Formula	Symmetry	System	Method	Result
V5S8 (pentavanadium octasulfide)	C2/m, No. 12	Li incorporated on the vanadium sublattice (site 1 of 3), 1 in 10	DFT (r2SCAN)	lattice constant a 11.62 Å; lattice constant b 6.793 Å; lattice constant c 8.139 Å; mean distance from the doped site to its 6 nearest neighbours 2.526 Å; change in volume per atom 4.457 %
Pd7ZnAs2Te2	I4/mmm	neutral Pd vacancy (6-fold site), 24-atom cell	DFT (r2SCAN)	density of states within about 0.4 eV of the Fermi level 0.469 states/eV per atom
TiAu4	I4/m, No. 87	(100)-oriented surface, 12.9 Å film	r²SCAN+SOC	density of states within about 0.2 eV of the Fermi level 0.518 states/eV per atom
NbIr	Pmma, No. 51	(100)-oriented surface, 13.7 Å film	DFT (PBEsol)	surface energy 2.48 J/m2